First-principles data

## oxidation of the Si-Ge bond in the SiGe cluster model SiH(SiH3)2-GeH3 by aqueous peracetic acid, one-step oxidation, [etchant] = 1 M, 3 extra explicit H2O
ωB97M-V/SMD//B3LYP-D4 results
remark: this method missed its lab check
Gibbs free energy of the reactant complex relative to the separated reactants at 25 °C: 21.9 kJ mol⁻¹
Gibbs energy of the transition state relative to the separated reactants (Si-O forms, Ge-O forms, Si-Ge breaks, O-O breaks and 2 H transfers, 25 °C): 126.2 kJ/mol
ΔGPC relative to isolated reactants (T = 25 °C): -389.5 kJ mol⁻¹

## Sn–O bond cleavage in Sn(OH)3-OSn(OH)3 (a cluster model of SnO2) by OH⁻ in aqueous solution, 6 extra explicit H2O, [etchant] = 1 M, hydrolysis pathway
ωB97M-V/C-PCM//B3LYP-D4 results
remark: this method missed its lab check; includes the metal's uptake of water; the metal may hold too few waters; forms with a further bridge, which can be much lower, were left out
Gibbs free energy of the reactant complex relative to the separated reactants at 25 °C: -180.5 kJ mol⁻¹
ΔGPC relative to isolated reactants (T = 25 °C): -139.2 kJ mol⁻¹

## Si–Si bond cleavage in the silicon cluster model Si(OH)3-SiH3 by OH⁻ in the presence of N(CH3)4⁺ in aqueous solution, 3 more waters included explicitly, 1 mol dm⁻³ etchant with its components already associated, proceeds associatively
LC-ωPBE-D3(BJ)/SMD//B3LYP-D4 results
remark: this method missed its lab check
Gibbs free energy of the reactant complex relative to the separated reactants at 25 °C: -16.7 kJ mol⁻¹
Gibbs free energy of the first transition state (Si-O bond formation) relative to the separated reactants at 25 °C: 36.4 kJ mol⁻¹
Gibbs free energy of the first intermediate (adduct) relative to the separated reactants at 25 °C: 11.3 kJ mol⁻¹
free energy of the Si–Si cleavage transition state TS2 at 25 °C relative to the reactants at infinite separation: 22.1 kJ mol⁻¹
G_rel of intermediate 2 after bond scission and attachment of a new group to the center (25 °C, reference: separated reactants): -15.0 kJ mol⁻¹
TS3 free energy referenced to the free reactants (H transfer, 25 °C): -9.9 kJ mol⁻¹

## the aqueous cleavage of the Si-O bond of Si(OH)3-OSiH3 (a cluster model of SiO2) by water (helped by NH3), 3 further explicit waters, etchant at 1 mol/L, associative path
ωB97M-V/SMD//B3LYP-D4 results
remark: this method missed its lab check
Gibbs free energy of the reactant complex relative to the separated reactants at 25 °C: 13.2 kJ mol⁻¹
Gibbs energy of activation for TS1 measured from the separated reactants (Si-O formation and H transfer, 25 °C): 57.1 kJ mol⁻¹
ΔG(INT) vs. separated reactants (adduct, 25 °C): 39.8 kJ mol⁻¹
Gibbs free energy of TS2 (Si–O bond cleavage) relative to the separated reactants at 25 °C: 62.6 kJ mol⁻¹
ΔGPC relative to isolated reactants (T = 25 °C): 24.6 kJ mol⁻¹

## aqueous reaction of H3PO4 with Si(NH2)3–NHSiH3 (a molecular model of silicon nitride) to cleave the Si–N linkage, explicit solvation by 3 further H2O, 1 mol dm⁻³ etchant, by an associative mechanism
ωB97M-V/C-PCM//B3LYP-D4 results
remark: this method missed its lab check
Gibbs free energy of the reactant complex relative to the separated reactants at 25 °C: -1.0 kJ mol⁻¹
Gibbs free energy of the first transition state (Si-O bond formation) relative to the separated reactants at 25 °C: 12.3 kJ mol⁻¹
Gibbs free energy of the first intermediate (adduct) relative to the separated reactants at 25 °C: -31.0 kJ mol⁻¹
G(TS2, 2 H transfers) − G(separated reactants) at 25 °C: -6.5 kJ mol⁻¹
Gibbs free energy change from the separated reactants to the second intermediate, an adduct, at 25 °C: -57.9 kJ mol⁻¹
G(TS3, 2 H transfers) − ΣG(isolated reactants) at 25 °C: 18.1 kJ mol⁻¹

## the aqueous cleavage of the Hf-O bond of Hf(OH)3-OSi(OH)3 (a cluster model of a silicate of Hf) by HF with H3O⁺, 3 further explicit waters, etchant at 1 mol/L, its parts already together, a path on which the metal first binds the new group
ωB97M-V/SMD//B3LYP-D4 results
remark: this method missed its lab check; includes the metal's uptake of water; the metal may hold too few waters; forms with a further bridge, which can be much lower, were left out
Gibbs free energy of the reactant complex relative to the separated reactants at 25 °C: -90.3 kJ mol⁻¹
Gibbs free energy of the first transition state (Hf-F bond formation) relative to the separated reactants at 25 °C: -63.9 kJ mol⁻¹
free energy of intermediate 1 (bond not yet cleaved, new ligand other than water bound to the metal) at 25 °C with respect to the separated reactants: -136.7 kJ mol⁻¹
G_rel of the 2nd TS (H transfer, 25 °C, reference: reactants at infinite separation): -92.2 kJ mol⁻¹
Gibbs energy of the 2nd intermediate with respect to the infinitely separated reactants at 25 °C (bond retained, new group other than water coordinated to the metal): -95.8 kJ mol⁻¹
ΔG(TS3, Hf–O cleavage) vs. separated reactants at 25 °C: -74.0 kJ mol⁻¹

## the aqueous cleavage of the Ti-N bond of Ti(NH2)3-NHTi(NH2)3 (a cluster model of a nitrogen-rich nitride of Ti) by HF with H3O⁺, 3 further explicit waters, etchant at 1 mol/L, its parts already together, a path on which the metal first binds the new group
ωB97M-V/SMD//B3LYP-D4 results
remark: this method missed its lab check; includes the metal's uptake of water; the metal may hold too few waters; forms with a further bridge, which can be much lower, were left out
Gibbs free energy of the reactant complex relative to the separated reactants at 25 °C: -531.0 kJ mol⁻¹
Gibbs free energy of the first transition state (Ti-F bond formation) relative to the separated reactants at 25 °C: -502.2 kJ mol⁻¹
free energy of intermediate 1 (bond not yet cleaved, new ligand other than water bound to the metal) at 25 °C with respect to the separated reactants: -577.7 kJ mol⁻¹
G(TS2, 2 H transfers) − G(separated reactants) at 25 °C: -461.8 kJ mol⁻¹
Gibbs energy of the 2nd intermediate with respect to the infinitely separated reactants at 25 °C (bond retained, new group other than water coordinated to the metal): -512.1 kJ mol⁻¹
ΔGPC relative to isolated reactants (T = 25 °C): -615.0 kJ mol⁻¹

## aqueous cleavage of the Si-O bond of Si(CH3)3-OSi(OH)3 (a cluster model of a silylated oxide or low-k film) by NH2OH (by its O), reactants plus 3 explicit H2O, etchant conc. 1 M, direct non-adduct route
LC-ωPBE-D3(BJ)/SMD//B3LYP-D4 results
remark: this method missed its lab check
Gibbs free energy of the reactant complex relative to the separated reactants at 25 °C: 17.0 kJ mol⁻¹
Gibbs energy of the transition state relative to the separated reactants (Si-O forms and Si-O breaks, 25 °C): 120.3 kJ/mol
ΔGPC relative to isolated reactants (T = 25 °C): 41.9 kJ mol⁻¹

## the aqueous cleavage of the Si-O bond of Si(OH)3-OSi(OH)3 (a cluster model of SiO2) by water (helped by acetic acid), 3 further explicit waters, etchant at 1 mol/L, associative path
PBE0-D3(BJ)/SMD//B3LYP-D4 results
remark: this method missed its lab check
Gibbs free energy of the reactant complex relative to the separated reactants at 25 °C: -3.1 kJ mol⁻¹
Gibbs activation energy ΔG‡ of TS1 measured from the separate reactants (2 H transfers with formation of the Si-O bond, 25 °C): 66.0 kJ mol⁻¹
Gibbs free energy of the first intermediate (adduct) relative to the separated reactants at 25 °C: 63.5 kJ mol⁻¹
G(TS2, 2 H transfers) − G(separated reactants) at 25 °C: 78.0 kJ mol⁻¹
Gibbs free energy change from the separated reactants to the second intermediate, an adduct, at 25 °C: 70.1 kJ mol⁻¹
ΔGPC relative to isolated reactants (T = 25 °C): 15.1 kJ mol⁻¹

## Ga–N bond rupture by aqueous H3PO4 attack on the [Ga(OH)3–NH2]⁻ cluster used to model GaN in alkali, 3 extra explicit H2O, [etchant] = 1 M, incoming ligand coordinates to the metal first
r2SCAN-D4/SMD//B3LYP-D4 results
remark: this method missed its lab check; includes the metal's uptake of water; the metal may hold too few waters
Gibbs free energy of the reactant complex relative to the separated reactants at 25 °C: -96.8 kJ mol⁻¹
Gibbs free energy of the first transition state (Ga-O bond formation) relative to the separated reactants at 25 °C: -87.1 kJ mol⁻¹
G_rel of the intermediate after coordination of a new non-water ligand to the metal and before bond cleavage (25 °C, reference: separated reactants): -110.6 kJ mol⁻¹
Gibbs free energy of TS2 (Ga–N bond cleavage) relative to the separated reactants at 25 °C: -78.2 kJ mol⁻¹
ΔGPC relative to isolated reactants (T = 25 °C): -110.2 kJ mol⁻¹

## cleavage of the Si-N bond in SiF3-NHSiH3 (a Si3N4 model cluster) by aqueous F⁻, no further explicit waters, etchant at 1 mol/L, associative path
PBE0-D3(BJ)/SMD//B3LYP-D4 results
remark: this method missed its lab check; with so few waters the separated reactants lie too high, so the etchant seems too reactive
Gibbs free energy of the reactant complex relative to the separated reactants at 25 °C: -27.3 kJ mol⁻¹
Gibbs free energy of the first transition state (Si-F bond formation) relative to the separated reactants at 25 °C: -8.5 kJ mol⁻¹
ΔG(INT) vs. separated reactants (adduct, 25 °C): -111.0 kJ mol⁻¹
ΔGPC relative to isolated reactants (T = 25 °C): 107.1 kJ mol⁻¹

## aqueous-phase H2O2 oxidation of the SiHF2-SiH3 cluster model of Si at its Si-Si bond, 3 additional explicit water molecules, 1 M etchant, stepwise oxidation
PBE0-D3(BJ)/SMD//B3LYP-D4 results
remark: this method missed its lab check
Gibbs free energy of the reactant complex relative to the separated reactants at 25 °C: 27.9 kJ mol⁻¹
Gibbs energy of activation for TS1 measured from the separated reactants (Si-O formation and H transfer, 25 °C): 32.4 kJ mol⁻¹
ΔG(INT) vs. separated reactants (adduct, 25 °C): 28.5 kJ mol⁻¹
Gibbs energy at 25 °C of the second activated complex (formation of Si–O, scission of Si–Si and O–O, transfer of hydrogen) taking the separated reactants as zero: 47.9 kJ mol⁻¹
ΔGPC relative to isolated reactants (T = 25 °C): -493.9 kJ mol⁻¹

## the aqueous cleavage of the Hf-O bond of Hf(OH)3-OHf(OH)3 (a cluster model of HfO2) by F⁻, 3 further explicit waters, etchant at 1 mol/L, a path on which the metal first binds the new group
PBE0-D3(BJ)/SMD//B3LYP-D4 results
remark: this method missed its lab check; includes the metal's uptake of water; the metal may hold too few waters; forms with a further bridge, which can be much lower, were left out
Gibbs free energy of the reactant complex relative to the separated reactants at 25 °C: -29.5 kJ mol⁻¹
Gibbs free energy of the first transition state (Hf-F bond formation) relative to the separated reactants at 25 °C: -1.8 kJ mol⁻¹
G_rel of the intermediate after coordination of a new non-water ligand to the metal and before bond cleavage (25 °C, reference: separated reactants): -74.9 kJ mol⁻¹
Gibbs free energy of TS2 (Hf–O bond cleavage) relative to the separated reactants at 25 °C: -30.7 kJ mol⁻¹
ΔGPC relative to isolated reactants (T = 25 °C): -34.9 kJ mol⁻¹

## the aqueous cleavage of the Si-O bond of Si(CH3)(OCH3)(CH2OC(O)(C(CH3)(=CH2)))-OCH3 by acid hydrolysis with H3O⁺, 3 further explicit waters, etchant at 1 mol/L, associative path
LC-ωPBE-D3(BJ)/SMD//B3LYP-D4 results
remark: this method missed its lab check; probably too high, as the hydronium must stay beside the bond
Gibbs free energy of the reactant complex relative to the separated reactants at 25 °C: 23.0 kJ mol⁻¹
Gibbs energy of activation for TS1 measured from the separated reactants (Si-O formation and H transfer, 25 °C): 69.1 kJ mol⁻¹
ΔG(INT) vs. separated reactants (adduct, 25 °C): 65.3 kJ mol⁻¹
free energy of the second transition state (Si–O bond breaking and hydrogen transfer) with respect to the isolated reactants at 25 °C: 68.2 kJ mol⁻¹
ΔGPC relative to isolated reactants (T = 25 °C): 26.3 kJ mol⁻¹

## Sn-O bond-breaking step in wet etching of a tin-oxo resist by aqueous HBr (cluster model Sn(CH3)(OH)2-OSn(OH)2CH3), route starting with metal binding of the new group, in 1 M pre-associated etchant with 3 extra explicit solvent waters
LC-ωPBE-D3(BJ)/SMD//B3LYP-D4 results
remark: this method missed its lab check; includes the metal's uptake of water; the metal may hold too few waters; forms with a further bridge, which can be much lower, were left out
Gibbs free energy of the reactant complex relative to the separated reactants at 25 °C: -40.4 kJ mol⁻¹
Gibbs free energy of the first transition state (Sn-Br bond formation) relative to the separated reactants at 25 °C: -14.8 kJ mol⁻¹
G_rel of the intermediate after coordination of a new non-water ligand to the metal and before bond cleavage (25 °C, reference: separated reactants): -59.4 kJ mol⁻¹
ΔGPC relative to isolated reactants (T = 25 °C): -39.6 kJ mol⁻¹

## aqueous Si–O bond cleavage in the low-k SiCOH model cluster Si(CH3)3–OSiH3 by H2O with the assistance of ethylenediamine, explicit solvation by 3 further H2O, 1 mol dm⁻³ etchant, by an associative mechanism
ωB97M-V/C-PCM//B3LYP-D4 results
remark: this method missed its lab check
Gibbs free energy of the reactant complex relative to the separated reactants at 25 °C: 28.2 kJ mol⁻¹
Gibbs energy of activation for TS1 measured from the separated reactants (Si-O formation and H transfer, 25 °C): 91.8 kJ mol⁻¹
ΔG(INT) vs. separated reactants (adduct, 25 °C): 84.6 kJ mol⁻¹
Gibbs free energy of TS2 (Si–O bond cleavage) relative to the separated reactants at 25 °C: 91.3 kJ mol⁻¹
ΔGPC relative to isolated reactants (T = 25 °C): 35.5 kJ mol⁻¹

## aqueous-phase Si–C bond cleavage by H2O in a Si(CH3)3-CH3 cluster model of low-k organosilicate glass, 3 further explicit waters, in pure water, dissociative path
PBE0-D3(BJ)/SMD//B3LYP-D4 results
remark: this method missed its lab check
Gibbs free energy of the reactant complex relative to the separated reactants at 25 °C: 20.7 kJ mol⁻¹
Gibbs energy of the first transition state relative to the separated reactants (Si-C breaks and H transfer, 25 °C): 213.5 kJ/mol
relative Gibbs free energy of the intermediate at 25 °C (bond broken and not replaced, separated reactants = 0): 208.7 kJ mol⁻¹
ΔGPC relative to isolated reactants (T = 25 °C): -69.6 kJ mol⁻¹

## the aqueous cleavage of the Si-O bond of Si(OH)2-O in the ring Si(OH)2O(Si(OH)2O) (a cluster model of strained SiO2) by F⁻, 3 further explicit waters, etchant at 1 mol/L, associative path
DLPNO-CCSD(T)/CBS//B3LYP-D4 plus ωB97M-V/SMD solvation results
remark: this method missed its lab check
Gibbs free energy of the reactant complex relative to the separated reactants at 25 °C: 4.3 kJ mol⁻¹
Gibbs free energy of the first transition state (Si-F bond formation) relative to the separated reactants at 25 °C: 26.6 kJ mol⁻¹
ΔG(INT) vs. separated reactants (adduct, 25 °C): -40.8 kJ mol⁻¹
Gibbs free energy of TS2 (Si–O bond cleavage) relative to the separated reactants at 25 °C: -32.7 kJ mol⁻¹
ΔGPC relative to isolated reactants (T = 25 °C): -72.2 kJ mol⁻¹

## splitting of the silicon–nitrogen bond of Si(NH2)2-NH in the Si(NH2)2NH(SiH2NH) ring, a molecular model of silicon nitride, on reaction with HF in water, explicit solvation by 3 further H2O, 1 mol dm⁻³ etchant, by an associative mechanism
PBE0-D3(BJ)/SMD//B3LYP-D4 results
remark: this method missed its lab check
Gibbs free energy of the reactant complex relative to the separated reactants at 25 °C: 1.9 kJ mol⁻¹
Gibbs free energy of the first transition state (Si-F bond formation) relative to the separated reactants at 25 °C: 12.4 kJ mol⁻¹
Gibbs free energy of the first intermediate (adduct) relative to the separated reactants at 25 °C: -46.4 kJ mol⁻¹
G_rel of the 2nd TS (H transfer, 25 °C, reference: reactants at infinite separation): -31.0 kJ mol⁻¹
Gibbs free energy change from the separated reactants to the second intermediate, an adduct, at 25 °C: -38.1 kJ mol⁻¹
Gibbs energy ΔG at 25 °C of transition state 3 (silicon–nitrogen bond cleavage accompanied by hydrogen transfer) referenced to infinitely separated reactants: -37.6 kJ mol⁻¹

## wet-etch step in which aqueous HF2⁻ cleaves the SiC or SiCO model cluster Si(CH2SiH3)2F-CH2SiH3 at the Si-C bond, reactants plus 3 explicit H2O, etchant conc. 1 M, direct non-adduct route
ωB97M-V/C-PCM//B3LYP-D4 results
remark: this method missed its lab check
Gibbs free energy of the reactant complex relative to the separated reactants at 25 °C: 31.8 kJ mol⁻¹
Gibbs energy of the transition state relative to the separated reactants (Si-F forms, Si-C breaks and H transfer, 25 °C): 166.0 kJ/mol
ΔGPC relative to isolated reactants (T = 25 °C): -66.7 kJ mol⁻¹

## the aqueous cleavage of the Hf-N bond of Hf(OH)3-NHHf(OH)3 (a cluster model of the oxidised surface of a nitride of Hf) by acid hydrolysis with H3O⁺, 3 further explicit waters, etchant at 1 mol/L, hydrolysis
ωB97M-V/C-PCM//B3LYP-D4 results
remark: this method missed its lab check; includes the metal's uptake of water; the metal may hold too few waters; forms with a further bridge, which can be much lower, were left out
Gibbs free energy of the reactant complex relative to the separated reactants at 25 °C: -203.0 kJ mol⁻¹
ΔGPC relative to isolated reactants (T = 25 °C): -273.1 kJ mol⁻¹

## hydrolysis of Si(OSiH3)(OH)2–OSiH3 (a cluster mimicking SiO2) at the Si–O bond promoted by NH3(aq), explicit solvation by 3 further H2O, 1 mol dm⁻³ etchant, by an associative mechanism
ωB97M-V/C-PCM//B3LYP-D4 results
remark: this method missed its lab check
Gibbs free energy of the reactant complex relative to the separated reactants at 25 °C: 18.6 kJ mol⁻¹
Gibbs energy of activation for TS1 measured from the separated reactants (Si-O formation and H transfer, 25 °C): 60.5 kJ mol⁻¹
ΔG(INT) vs. separated reactants (adduct, 25 °C): 39.7 kJ mol⁻¹
Gibbs free energy of TS2 (Si–O bond cleavage) relative to the separated reactants at 25 °C: 70.3 kJ mol⁻¹
ΔGPC relative to isolated reactants (T = 25 °C): 25.5 kJ mol⁻¹

## the aqueous cleavage of the Si-N bond of Si(NH2)2-NH in the ring Si(NH2)2NH(SiH2NH) (a cluster model of silicon nitride) by water, 3 further explicit waters, in pure water, associative path
ωB97M-V/C-PCM//B3LYP-D4 results
remark: this method missed its lab check
Gibbs free energy of the reactant complex relative to the separated reactants at 25 °C: 25.0 kJ mol⁻¹
Gibbs energy of activation for TS1 measured from the separated reactants (Si-O formation and H transfer, 25 °C): 77.7 kJ mol⁻¹
Gibbs free energy of the first intermediate (adduct) relative to the separated reactants at 25 °C: -13.6 kJ mol⁻¹
G_rel of the 2nd TS (H transfer, 25 °C, reference: reactants at infinite separation): 1.8 kJ mol⁻¹
Gibbs free energy change from the separated reactants to the second intermediate, an adduct, at 25 °C: -8.0 kJ mol⁻¹
ΔGPC relative to isolated reactants (T = 25 °C): -97.9 kJ mol⁻¹

## aqueous cleavage of the Ge-H bond of GeH(GeH3)2-H (a cluster model of germanium) by HF with acetic acid, 3 more waters included explicitly, 1 mol dm⁻³ etchant with its components already associated, proceeds directly with no adduct
ωB97M-V/SMD//B3LYP-D4 results
remark: this method missed its lab check
Gibbs free energy of the reactant complex relative to the separated reactants at 25 °C: 21.5 kJ mol⁻¹
ΔG‡ vs. separated reactants (Ge–F formation, Ge–H cleavage, 5 H transfers, 25 °C): 134.9 kJ mol⁻¹
ΔGPC relative to isolated reactants (T = 25 °C): 9.3 kJ mol⁻¹

## aqueous cleavage of the Si-N bond of SiF3-N(SiH3)2 (a cluster model of silicon nitride) by water (helped by NH4⁺), explicit solvation by 3 further H2O, 1 mol dm⁻³ etchant, by an associative mechanism
PBE0-D3(BJ)/SMD//B3LYP-D4 results
remark: this method missed its lab check
Gibbs free energy of the reactant complex relative to the separated reactants at 25 °C: 33.0 kJ mol⁻¹
Gibbs free energy of the first transition state (Si-O bond formation) relative to the separated reactants at 25 °C: 43.8 kJ mol⁻¹
Gibbs free energy of the first intermediate (adduct) relative to the separated reactants at 25 °C: 15.9 kJ mol⁻¹
Gibbs free energy change from the separated reactants to the second intermediate, an adduct, at 25 °C: 14.5 kJ mol⁻¹
TS3 free energy referenced to the free reactants (H transfer, 25 °C): 36.4 kJ mol⁻¹
G(INT3, adduct) − G(separated reactants) at 25 °C: 18.8 kJ mol⁻¹

## H2SO4-mediated Al–O bond scission in the Al2O3 model cluster Al(OH)2(H2O)-OAl(OH)2(H2O) in water, route starting with metal binding of the new group, in 1 M pre-associated etchant with 3 extra explicit solvent waters
PBE0-D3(BJ)/SMD//B3LYP-D4 results
remark: this method missed its lab check; includes the metal's uptake of water; the metal may hold too few waters; forms with a further bridge, which can be much lower, were left out
Gibbs free energy of the reactant complex relative to the separated reactants at 25 °C: -41.8 kJ mol⁻¹
G_rel of the intermediate after coordination of a new non-water ligand to the metal and before bond cleavage (25 °C, reference: separated reactants): -93.5 kJ mol⁻¹
ΔG(TS2, Al–O cleavage + 2 H transfers) vs. separated reactants at 25 °C: -31.9 kJ mol⁻¹
ΔGPC relative to isolated reactants (T = 25 °C): -55.0 kJ mol⁻¹

## the aqueous cleavage of the Si-C bond of SiF3-CH3 (a cluster model of a low-k organosilicate) by F⁻, 1 further explicit water, etchant at 1 mol/L, associative path
PBE0-D3(BJ)/SMD//B3LYP-D4 results
remark: this method missed its lab check; with so few waters the separated reactants lie too high, so the etchant seems too reactive
Gibbs free energy of the reactant complex relative to the separated reactants at 25 °C: 31.0 kJ mol⁻¹
Gibbs free energy of the first intermediate (adduct) relative to the separated reactants at 25 °C: -39.9 kJ mol⁻¹
Gibbs free energy change from the separated reactants to the second intermediate, an adduct, at 25 °C: 0.6 kJ mol⁻¹
Gibbs energy of the third transition state relative to the separated reactants (Si-C breaks and H transfer, 25 °C): 86.2 kJ/mol
ΔGPC relative to isolated reactants (T = 25 °C): -132.1 kJ mol⁻¹

## the aqueous cleavage of the Si-Si bond of Si(SiH3)2F-SiH3 (a cluster model of silicon) by HF, 3 further explicit waters, etchant at 1 mol/L, associative path
LC-ωPBE-D3(BJ)/SMD//B3LYP-D4 results
remark: this method missed its lab check
Gibbs free energy of the reactant complex relative to the separated reactants at 25 °C: 27.8 kJ mol⁻¹
ΔG(INT) vs. separated reactants (adduct, 25 °C): 38.6 kJ mol⁻¹
ΔGPC relative to isolated reactants (T = 25 °C): -58.8 kJ mol⁻¹

## rupture of the silicon–carbon bond of the low-k organosilicate model compound Si(CH3)2(OH)-CH3 by the OH⁻ anion in an aqueous medium, reactants plus 3 explicit H2O, etchant conc. 1 M, direct non-adduct route
ωB97M-V/C-PCM//B3LYP-D4 results
remark: this method missed its lab check
Gibbs free energy of the reactant complex relative to the separated reactants at 25 °C: 3.0 kJ mol⁻¹
Gibbs energy of the transition state relative to the separated reactants (Si-O forms, Si-C breaks and H transfer, 25 °C): 147.9 kJ/mol
ΔGPC relative to isolated reactants (T = 25 °C): -88.1 kJ mol⁻¹

## aqueous-phase scission of the silicon–oxygen bond in Si(OH)3-OSiF3 (a molecular model for SiO2) by the F⁻ ion, explicit solvation by 3 further H2O, 1 mol dm⁻³ etchant, by an associative mechanism
LC-ωPBE-D3(BJ)/SMD//B3LYP-D4 results
remark: this method missed its lab check
Gibbs free energy of the reactant complex relative to the separated reactants at 25 °C: 11.1 kJ mol⁻¹
Gibbs free energy of the first transition state (Si-F bond formation) relative to the separated reactants at 25 °C: 34.9 kJ mol⁻¹
ΔG(INT) vs. separated reactants (adduct, 25 °C): 6.9 kJ mol⁻¹
Gibbs free energy of TS2 (Si–O bond cleavage) relative to the separated reactants at 25 °C: 34.3 kJ mol⁻¹
ΔGPC relative to isolated reactants (T = 25 °C): -2.7 kJ mol⁻¹

## the aqueous cleavage of the Si-C bond of Si(OH)2F-CH3 (a cluster model of a low-k organosilicate) by HF, 3 further explicit waters, etchant at 1 mol/L, associative path
LC-ωPBE-D3(BJ)/SMD//B3LYP-D4 results
remark: this method missed its lab check
Gibbs free energy of the reactant complex relative to the separated reactants at 25 °C: 20.0 kJ mol⁻¹
Gibbs energy of activation for TS1 measured from the separated reactants (Si-F formation and H transfer, 25 °C): 52.2 kJ mol⁻¹
ΔG(INT) vs. separated reactants (adduct, 25 °C): 45.7 kJ mol⁻¹
G_rel of TS2 (Si–C scission + 2 H transfers, 25 °C, zero at isolated reactants): 152.0 kJ mol⁻¹
ΔGPC relative to isolated reactants (T = 25 °C): -81.4 kJ mol⁻¹

## the aqueous cleavage of the Si-C bond of Si(OH)3-CH3 (a cluster model of a low-k organosilicate) by OH⁻, 3 further explicit waters, etchant at 1 mol/L, associative path
PBE0-D3(BJ)/SMD//B3LYP-D4 results
remark: this method missed its lab check
Gibbs free energy of the reactant complex relative to the separated reactants at 25 °C: 0.1 kJ mol⁻¹
Gibbs free energy of the first transition state (Si-O bond formation) relative to the separated reactants at 25 °C: 56.5 kJ mol⁻¹
ΔG(INT) vs. separated reactants (adduct, 25 °C): 44.0 kJ mol⁻¹
free energy of the second transition state (Si–C bond breaking and hydrogen transfer) relative to the isolated reactants at 25 °C: 127.6 kJ mol⁻¹
ΔGPC relative to isolated reactants (T = 25 °C): -93.5 kJ mol⁻¹